DFT results

crystal & space group & system & functional & remark & result \\
\hline
ZrTa$_2$Pt$_2$Se$_{10}$ & P$\bar{3}$m1 & neutral selenium vacancy (site 5 of 5), 45-atom cell, μ$_i$ = μ$_i$(pure element) & LDA & doubtful: it includes the strain energy of another functional's geometry & formation enthalpy 2.24 eV \\
Ni$_5$Cu$_3$In$_4$ & P3m1 & substitutional lead impurity at the indium site (next to 3 Cu, 3 In and 8 Ni), sublattice concentration 1/12 & PET-OMat-S (machine-learned potential) & - & ΔE$_{sub}$ 0.96 eV \\